Simulation summary

Compound & System & Method & Remark & Effective coordination number in cation layer 1 (counted from the surface, mean of both faces) & Effective coordination number in cation layer 2 (counted from the surface, mean of both faces) \\
\hline
a free-standing (100) film of 4 cation layers cut from monoclinic (P21/c) Hf0.5Zr0.5O2 & Hf and Zr in alternate planes, bare & r2SCAN+rVV10 & not checked against measurements & 5.2 & 6.7 \\